Q: What does RPBE//rev-vdW-DF2 give for CHC adsorbed on Rh(100) (1.16 nm² of surface per periodic cell) (remark: a forced packing, past saturation)?
A: The adsorbate formation energy averaged over the layer, 10.3 nm⁻², with chemical potentials set by CH4(g) and H2(g) is 3.80 eV and the adsorbate formation energy averaged over the layer, 11.2 nm⁻², with chemical potentials set by CH4(g) and H2(g) is 4.06 eV.

Q: What does r2SCAN ΔSCF give for the Ti(i) defect in 4H-SiC (4H polytype, charge +4, atom: Ti with 6 C at 1.97 to 2.44 Å and 6 Si at 2.33 to 2.48 Å, part of the defect) (remark: such values missed their lab check, which had only other elements)?
A: The initial-state contribution to the Ti 2p core-level shift relative to substitutional Ti on the Si site in charge state 0 is 2.09 eV.